DFT results

Task: estimate the PBE+D3(BJ) result for ZnPbO2 [P4/nmm, No. 129] (+3% biaxial strain parallel to (001)).
Answer: mean electron mass 0.21 electron masses

Task: estimate the PBEsol result for ordered Nb0.5Ta0.5Mo [Fm-3m, No. 225] (-1% biaxial strain parallel to (001)).
Answer: density of states within about 0.2 eV of the Fermi level 0.576 states/eV per atom, energy relative to the unstrained cell 4.972 meV/atom and mean in-plane stress, positive in tension -4.574 GPa

Task: estimate the PET-OMat-S+D3(BJ) (machine-learned potential) result for ordered Ga0.875Al0.125P0.25As0.75 [R3, No. 146] (+1.2% biaxial strain parallel to (0001)).
Answer: volume 20.7 Å³ per atom

Task: estimate the PBEsol result for La3Sn [Pm-3m].
Answer: density of states within about 0.2 eV of the Fermi level 1.316 states/eV per atom and mean Fermi velocity 3.365 10⁵ m/s